DFT results

[r²SCAN+U] La3Ni2IrO9 [C2/c, #15]: formation enthalpy = -2.49 eV/atom
[r²SCAN+rVV10] NiCo3S4 [P-3m1, #164]: density = 5.41 g/cc, decomposition energy ΔEd (compound minus competing phases) = 11 meV atom⁻¹, cohesive energy (E_coh) = 4.52 eV/atom, N(EF) = 0.23 per eV per atom